r²SCAN predicts that CGe2Pb(11-20) [P-6m2, No. 187] (9.8 Å thick layer) has a work function of 4.06 eV.